La4SrTe5 (space group I4/mmm) was studied in r²SCAN+rVV10, where its magnetization M equals 0.0 μ_B/atom.
ThCa6O8 (space group Fm-3m) was studied in r²SCAN, where its magnetization M equals 0.0 μ_B/atom.